Calculated properties

NiZrSi$_3$ [P2/m, monoclinic] by DFT (r2SCAN) → density of states within about 0.2 eV of the Fermi level 0.184 states/eV per atom